{"formula": "Co3PdNi2 (11-20) surface", "sg": "P3m1", "case": "3.8 Å film", "xc": "r2SCAN+rVV10", "magnetization M [μB per atom]": 1.34}
{"formula": "Cs2KMoBr4Cl2", "sg": "I4/mmm", "xc": "r²SCAN", "magnetization M [μB per atom]": 0.30}
{"formula": "CrPd8 (100) surface", "sg": "I4/mmm", "case": "8.2 Å film", "xc": "r2SCAN+rVV10", "remark": "not the ground state", "magnetization M [μB per atom]": 0.25}
{"formula": "MnAu5In", "sg": "P4/mmm", "xc": "TASK", "magnetization M [μB per atom]": 0.69}
{"formula": "CuSnZnMnSe4", "sg": "C2", "xc": "HSE06", "magnetization M [μB per atom]": 0.51}
{"formula": "MgMnPd6", "sg": "I4mm", "case": "(100) surface, 5.8 Å film", "xc": "HSE06", "magnetization M [μB per atom]": 0.70}
{"formula": "Mn5ZnGa2 (100) surface", "sg": "I4/mmm", "case": "9.4 Å film", "xc": "PBEsol", "remark": "doubtful", "magnetization M [μB per atom]": 0.89}
{"formula": "Hf2VSnSe8", "sg": "P2/m", "case": "sheet, 1 layer", "xc": "r2SCAN+rVV10", "remark": "not the ground state", "magnetization M [μB per atom]": 0.09}
{"formula": "BaMnPF (100) surface", "sg": "P4/nmm", "case": "7.9 Å film", "xc": "LDA+U", "magnetization M [μB per atom]": 1.13}
{"formula": "HfCo6Ga5", "sg": "Cmmm", "xc": "PBEsol", "magnetization M [μB per atom]": 0.11}
{"formula": "Fe4Co3Pd", "sg": "I41/amd", "case": "(110) surface, 10.2 Å film", "xc": "r²SCAN", "magnetization M [μB per atom]": 2.27}
{"formula": "Gd2O2Te", "sg": "I4/mmm", "xc": "r²SCAN", "magnetization M [μB per atom]": 2.80}